{"formula": "AgAlTe2", "sg": "I-42d", "xc": "r2SCAN+rVV10", "κ_lat along the a axis at room temperature from the phonon Boltzmann equation in r2SCAN [W/(m K)]": 1.58, "b-axis κ_l at room temperature obtained by solving the BTE with the r²SCAN functional [W/(m K)]": 1.58, "κ_L along c at room temperature (r2SCAN-BTE) [W/(m K)]": 1.43, "thermal-conductivity-weighted median phonon mean free path at room temperature from r2SCAN BTE calculations [nm]": 48.0, "lattice contribution to the thermal conductivity at room temperature (directional average, single isotope per element, r2SCAN + BTE) [W/(m K)]": 1.53, "four-phonon contribution to the total scattering rate of heat-carrying phonons at room temperature (dispersion-corrected r2SCAN) [%]": 26}
{"formula": "CaPd4Te2", "sg": "No. 136", "xc": "DFT-r2SCAN", "hyperbolic bandwidth [eV]": 0.40, "chroma": 4, "lightness index L*": 75, "a*": 3, "CIE b*": 3, "plasma energy (minimum over polarisation directions) [eV]": 1.68}
{"formula": "Sc4Ga2O", "sg": "No. 227", "case": "temperature: 300, grain: 20", "xc": "Boltzmann equation in PBEsol", "remark": "without scattering by electrons; metallic, and in good metals electrons carry most of the heat; the lattice part leaves out scattering by electrons, so may be too high", "average phonon thermal conductivity at room temperature from Boltzmann transport with the PBEsol functional [W/(m K)]": 2.27, "phonon thermal conductivity κ_ph in the direction where it is lowest, from the Boltzmann equation with the PBEsol functional at room temperature [W/(m K)]": 2.27, "ratio of highest to lowest directional lattice thermal conductivity at room temperature from the Boltzmann transport equation with PBEsol": 1.00, "directionally averaged κ_L at room temperature for 20 nm grains from the PBEsol phonon BTE [W/(m K)]": 1.27}
{"formula": "NbMn2Ni9", "sg": "P4/mmm", "xc": "DFT-PBEsol", "ρ_el-ph (T = 300 K, lowest-resistivity direction) [μΩ cm]": 22.88, "mean spin polarisation of the phonon-limited current [%]": 28, "magnitude of the mean phonon-limited current spin polarization [%]": 28, "highest spin polarisation of the phonon-limited conductivity along any direction [%]": 56}
{"formula": "Na3Cu2FeO6", "sg": "C2/m", "xc": "r2SCAN+U", "bulk modulus [GPa]": 93}
{"formula": "PrGaO3", "sg": "No. 62", "xc": "DFT-r2SCAN", "lattice thermal conductivity along the most conductive direction at room temperature (BTE, r2SCAN) [W/(m K)]": 6.56, "increase in κ_L from natural abundance to isotopically pure at room temperature in r2SCAN [%]": 0.41}
{"formula": "chalcopyrite LiGaTe2", "sg": "I-42d", "xc": "MPB, on r2SCAN with the gap of HSE06", "minimum pitch between two waveguides at 1550 nm [nm]": 1504}
{"formula": "Sr3In2Ge", "sg": "No. 63", "xc": "r2SCAN+rVV10", "bulk modulus [GPa]": 34}
{"formula": "Mg2Ge3O8", "sg": "No. 186", "xc": "DFT-HSE06", "computed band gap [eV]": 4.79}
{"formula": "Mg3ZnS4", "sg": "No. 121", "xc": "DFT-r2SCAN", "crystal density [g/cc]": 2.53, "energy above the convex hull of competing phases [meV atom⁻¹]": 33, "cohesive energy (E_coh) [eV/atom]": 3.77}
{"formula": "Sc(OH)3", "sg": "No. 148", "xc": "DFT-r2SCAN", "volume [Å3/atom]": 8.7}
{"formula": "Pr7Pt3", "sg": "No. 186", "xc": "r2SCAN with the coupling to phonons", "electronic specific heat coefficient γ calculated with r2SCAN [mJ/(mol K²)]": 33.52}
{"formula": "spinel MgSc2Se4", "sg": "Fd-3m", "xc": "r2SCAN+rVV10", "crystal density [g/cc]": 4.14, "energy above the convex hull of competing phases [meV atom⁻¹]": 1, "cohesive energy (E_coh) [eV/atom]": 4.84}
{"formula": "BaPd2S3", "sg": "No. 11", "case": "(0 0 1) facet", "xc": "r2SCAN+rVV10", "ionization potential [eV]": 2.97}
{"formula": "La2Sn2O7 pyrochlore", "case": "temperature: 300, grain: 20, mass of: La, mass: 45.0", "xc": "Boltzmann equation in the hybrid HSE06, with La's mass set to 45", "off-diagonal share of the phonon thermal conductivity at room temperature in an HSE06 BTE calculation with the mass of one atomic species changed [%]": 7.37, "four-phonon scattering fraction for heat-carrying phonons at room temperature (BTE, HSE06, one element's mass changed) [%]": 4.3, "Λ_50% of κ_L accumulation (300 K, BTE, HSE06, one element's mass changed) [nm]": 54.7, "κ_lat(300 K) along the a axis from the BTE with HSE06 force constants and mass substitution on one element [W/(m K)]": 7.26, "HSE06 phonon thermal conductivity in the b direction at room temperature from Boltzmann transport theory with one element's mass artificially altered [W/(m K)]": 7.26, "lattice thermal conductivity along the c axis at room temperature (BTE, HSE06) with the atomic mass of one element altered [W/(m K)]": 7.26}
{"formula": "InAsSe", "sg": "No. 62", "xc": "HSE06+D3", "remark": "relaxed again to a volume 9% smaller than its try's, with a line 88% as strong at 206 cm⁻¹", "HSE06 Raman shift of the most intense line [cm⁻¹]": 189}